Computed values

We ran transition-state theory on HSE06-D3(BJ)//r2SCAN+rVV10 on dicobalt hexacarbonyl tert-butylacetylene adsorbed on amorphous Si3N4 with 4.3 NH2 and 4.3 NH per nm² (1.16 nm² cell) (remark: not checked against measurements; a lower, reacted state exists; one patch of a glass that a learned potential made; the slab has a lower form) and found that its Arrhenius desorption activation energy of the intact molecule at 250 °C is 0.96 eV, its log10 k_des (k_des in s⁻¹) for desorption of the intact molecule at 150 °C is 7.3, its log10 k_des (k_des in s⁻¹) for desorption of the intact molecule at 250 °C is 9.5, its log10 k_des (k_des in s⁻¹) for desorption of the intact molecule at 350 °C is 11.0 and its log10 k_des (k_des in s⁻¹) for desorption of the intact molecule at 450 °C is 12.0.

We ran optB88-vdW//r2SCAN+rVV10 on the reaction [C5H7O2]* + Hf(MeCp)2Me2 → Me* + [C5H7O2]Hf(MeCp)2Me* (Hf(MeCp)2Me2 = dimethylbis(methylcyclopentadienyl)hafnium) at a full inhibitor layer of acetylacetone (enol) (bound by Hacac + OH* → C5H7O2* + H2O; 3.3 per nm²), less one molecule per cell, on amorphous HfO2 with 6.7 OH per nm² (1.19 nm² cell) (remark: not checked against measurements; one patch of a glass that a learned potential made) and found that its ΔE, separated reactants → adsorbed products is 0.19 eV.

When the reaction O-[C4H12NSi]* + Hf(NMe2)4 → O-Hf(NMe2)3* + [C4H12NSi]NMe2 (Hf(NMe2)4 = tetrakis(dimethylamido)hafnium) at a full inhibitor layer of bis(dimethylamino)dimethylsilane (bound by SiMe2(NMe2)2 + H* → SiC4H12N* + C2H7N; 2.0 per nm²), less one molecule per cell, on amorphous MoO3 with 4.1 OH per nm² (a model of molybdenum's native oxide) (1.46 nm² cell) is calculated with rev-vdW-DF2//r2SCAN+rVV10 (remark: not checked against measurements; a structure isn't fully relaxed; from a constrained structure, not a true saddle; its electronic state is in doubt; may be too low, as electrons probably enter the slab's coarsely sampled conduction band; one patch of a glass that a learned potential made), the energy of the transition state with respect to the separated reactants is 0.27 eV and the activation energy Ea referenced to the adsorbed state is 1.88 eV.

When the reaction BuSH → SH* + C4H9* (BuSH = butanethiol) on bare NiAl(110) (0.92 nm² cell) is calculated with rev-vdW-DF2//r2SCAN+rVV10 (remark: r2SCAN+rVV10 missed its lab check on barriers), the activation energy Ea referenced to the adsorbed state is 1.06 eV and the energy of the transition state with respect to the separated reactants is 0.23 eV.